LDA gives tetragonal MoBaO4(001) (film 9.5 angstroms in thickness) (remark: doubtful: it includes the strain energy of another functional's geometry) a surface formation energy of 0.6 J m⁻².
r²SCAN gives alpha-NiS(10-10) (film 11.8 angstroms in thickness) a surface formation energy of 0.6 J m⁻².
GGA-PBEsol predicts that the (10-11) surface of Pd2Te3 [R-3m] (14.3 Å film) has a surface formation energy of 0.7 J m⁻².
WC predicts that the (10-10) surface of PdNiCu2 [R-3m] (6.7 Å film) (remark: doubtful: it includes the strain energy of another functional's geometry) has a surface formation energy of 2.2 J m⁻².
HSE gives the (110) surface of Zr3Fe [P4/mmm] (4.5 Å film) (remark: doubtful: it includes the strain energy of another functional's geometry) a surface formation energy of 1.5 J m⁻².
WC gives PtRh3(0001) [P63/mmc] (film 8.8 angstroms in thickness) (remark: doubtful: it includes the strain energy of another functional's geometry) a surface formation energy of 2.1 J m⁻².
r²SCAN+SOC gives BiInAg(110) [F-43m] (film 12.0 angstroms in thickness) a surface formation energy of 0.4 J m⁻².
PET-OMAD-S (machine-learned potential) predicts that HgCd2S3(100) [Cmc21] (film 6.2 angstroms in thickness) has a surface formation energy of 0.4 J m⁻².
r²SCAN+D3(BJ)-ATM+SOC predicts that the (100) surface of In2PSb [C2] (17.5 Å film) (remark: doubtful: it includes the strain energy of another functional's geometry) has a surface formation energy of 0.7 J m⁻².
SevenNet-0 (machine-learned potential) predicts that the (11-20) surface of CuGeAsS [R3m] (5.7 Å film) has a surface formation energy of 0.3 J m⁻².
PET-MAD-S 1.6 (machine-learned potential) gives Ga3InN2As2(11-20) [R3m] (film 3.6 angstroms in thickness) a surface formation energy of 0.1 J m⁻².
GGA-PBEsol gives Pt2CoGe4(010) [C2/m] (film 8.3 angstroms in thickness) a surface formation energy of 1.4 J m⁻².
GGA-PBEsol predicts that the (100) surface of Al2TeSe4 [I4/m] (11.2 Å film) has a surface formation energy of 0.3 J m⁻².
r²SCAN predicts that the (001) surface of Ti2TaCo3 [Imma] (17.6 Å film) has a surface formation energy of 2.5 J m⁻².
r²SCAN+SOC predicts that CuPt4(110) [I4/m] (film 12.9 angstroms in thickness) (remark: doubtful: it includes the strain energy of another functional's geometry) has a surface formation energy of 2.3 J m⁻².
MS1 gives RbCsBr2F2(100) [I4mm] (film 10.4 angstroms in thickness) (remark: doubtful: it includes the strain energy of another functional's geometry) a surface formation energy of 0.2 J m⁻².
LDA predicts that InCaO2Cl(100) [C2/m] (film 5.4 angstroms in thickness) (remark: doubtful: it includes the strain energy of another functional's geometry) has a surface formation energy of 0.9 J m⁻².
GGA-PBEsol gives Pb2AcNaS4(100) [I4/mmm] (film 14.8 angstroms in thickness) a surface formation energy of 0.4 J m⁻².
GAM gives the (110) surface of CoNi3Cu2 [P4mm] (5.2 Å film) (remark: doubtful: it includes the strain energy of another functional's geometry) a surface formation energy of 2.0 J m⁻².
r²SCAN predicts that ZrSrO3(001) [C2/c] (film 11.1 angstroms in thickness) has a surface formation energy of 1.1 J m⁻².
r²SCAN predicts that Ga4NP2As(010) [Cm] (film 5.6 angstroms in thickness) has a surface formation energy of 0.8 J m⁻².
r²SCAN+D3(BJ)-ATM+SOC predicts that TaTi5N6(010) [C2/m] (film 9.0 angstroms in thickness) (remark: doubtful: it includes the strain energy of another functional's geometry) has a surface formation energy of 3.0 J m⁻².
PET-MAD-S 1.6 (machine-learned potential) gives AlGaInAs3(11-20) [P3m1] (film 4.1 angstroms in thickness) a surface formation energy of 0.5 J m⁻².
GGA-PBEsol gives Mo3VTa2(101) [P4/mmm] (film 11.9 angstroms in thickness) a surface formation energy of 3.4 J m⁻².
GGA-PBEsol predicts that CuYSi(11-20) [P63/mmc] (film 4.1 angstroms in thickness) has a surface formation energy of 1.7 J m⁻².
SG4 gives the (11-20) surface of KBiSTe [R3m] (6.4 Å film) (remark: doubtful: it includes the strain energy of another functional's geometry) a surface formation energy of 0.5 J m⁻².
optB88-vdW gives InCuAu(100) [I4mm] (film 8.5 angstroms in thickness) a surface formation energy of 1.1 J m⁻².
GGA-PBEsol gives CuFe4Hf5(110) [P4/mmm] (film 8.7 angstroms in thickness) a surface formation energy of 2.2 J m⁻².
GGA-PBEsol gives Rh5Cr2(001) [C2/c] (film 13.5 angstroms in thickness) a surface formation energy of 3.0 J m⁻².
r²SCAN predicts that the (110) surface of Fe3AlSi2 [P4/mmm] (7.8 Å film) has a surface formation energy of 2.1 J m⁻².
GGA-PBEsol gives Mo3Nb2Ta(010) [Amm2] (film 9.6 angstroms in thickness) a surface formation energy of 3.4 J m⁻².
LDA predicts that IrHf2(100) [I4/mmm] (film 8.1 angstroms in thickness) (remark: doubtful: it includes the strain energy of another functional's geometry) has a surface formation energy of 3.0 J m⁻².